crystal & symmetry & case & functional & remark & result \\
\hline
orthorhombic Ti$_3$Ni$_3$GeSi$_2$ & Imm2, orthorhombic & - & r2SCAN & doubtful & electron effective mass 0.91 m_0 \\
rhombohedral PbHg$_2$ZnS$_4$ & R3m, rhombohedral & - & rev-vdW-DF2+U & - & calculated energy band gap 0.4 eV \\
hexagonal Co$_2$Sn$_3$ & P6$_3$/mmc, hexagonal & - & PBEsol+DMFT & - & largest local d moment surviving at long times in the paramagnet 0.197 Bohr magnetons; maximum short-time (τ = 0) d-shell moment 1.376 Bohr magnetons; m*/m$_{band}$ 1.433 \\
orthorhombic ZrCoNi & Cmcm, orthorhombic & on the lattice of TaCoNi & HSE06 & - & K$_0$ 260 GPa \\
tetragonal Ni$_5$CuAl$_4$ & P4/mmm, tetragonal & - & vdW-DF-cx & doubtful: it includes the strain energy of another functional's geometry & enthalpy of formation -0.5 eV atom⁻¹ \\
tetragonal WPd$_7$ & I4/mmm, tetragonal & - & PET-MAD-S 1.6 (machine-learned potential) & - & Hill-averaged shear modulus G$_H$ 72.41 GPa; polycrystalline Young's modulus (Hill) 193.0 GPa; C$_{11}$ 265.5 GPa; C$_{12}$ 144.3 GPa; C$_{13}$ 164.4 GPa; C$_{33}$ 250.2 GPa \\
tetragonal Zr$_3$TaPt$_4$Pd$_8$ & I4/mmm, tetragonal & - & LDA & doubtful: it includes the strain energy of another functional's geometry & enthalpy of formation -0.8 eV atom⁻¹ \\
BaSiCl6 & Fm-3m & - & r2SCAN & doubtful & directional harmonic mean hole mass ⟨1/m$_h$*⟩⁻¹ 3.026 m_0 \\